* C2H3CuN4S [P21/c]: r²SCAN+rVV10 1s orbital population per H atom (occupied states) 0.6, mean energy of the filled hydrogen 1s states measured from the valence band edge -7.05 eV, 3p orbital population per S atom (occupied states) 4.4, mean energy of the filled sulfur 3p states measured from the valence band edge -3.78 eV
* C20O2I2F8 [P21/c]: r²SCAN+rVV10 2p orbital population per C atom (occupied states) 2.3, mean energy of the filled carbon 2p states measured from the valence band edge -5.57 eV, 2p orbital population per O atom (occupied states) 4.5, mean energy of the filled oxygen 2p states measured from the valence band edge -3.69 eV, 5p orbital population per I atom (occupied states) 4.8, mean energy of the filled iodine 5p states measured from the valence band edge -1.35 eV
* Mg4CoO5 [P-1]: r²SCAN+U 3d orbital population per Co atom (occupied states) 7.2, mean energy of the filled cobalt 3d states measured from the valence band edge -2.44 eV, 2p orbital population per O atom (occupied states) 5.5, mean energy of the filled oxygen 2p states measured from the valence band edge -2.79 eV
* RbAgCrTe3 [P21/m]: r²SCAN+rVV10 4p orbital population per Rb atom (occupied states) 6.0, rubidium 4p band centre (filled states only, Fermi level at zero) -11.47 eV, 4d orbital population per Ag atom (occupied states) 9.9, silver 4d band centre (filled states only, Fermi level at zero) -4.31 eV, 3d orbital population per Cr atom (occupied states) 4.9, chromium 3d band centre (filled states only, Fermi level at zero) -1.89 eV
* Ta2Ni2Ga [Cmmm]: DFT-r2SCAN 4p orbital population per Ga atom (occupied states) 2.5, gallium 4p band centre (filled states only, Fermi level at zero) -3.68 eV
* La2AgZn3Al4 [P-4m2]: DFT-r2SCAN 5d orbital population per La atom (occupied states) 2.5, lanthanum 5d band centre (filled states only, Fermi level at zero) -1.98 eV, 4f orbital population per La atom (occupied states) 0.1, lanthanum 4f band centre (filled states only, Fermi level at zero) -1.53 eV, 4d orbital population per Ag atom (occupied states) 9.7, silver 4d band centre (filled states only, Fermi level at zero) -5.43 eV
* LaMgZnAl [F-43m]: DFT-r2SCAN 3p orbital population per Al atom (occupied states) 2.5, aluminum 3p band centre (filled states only, Fermi level at zero) -2.01 eV
* BeFeGe2O6 [C2/c]: r²SCAN+U 2p orbital population per O atom (occupied states) 5.1, mean energy of the filled oxygen 2p states measured from the valence band edge -4.27 eV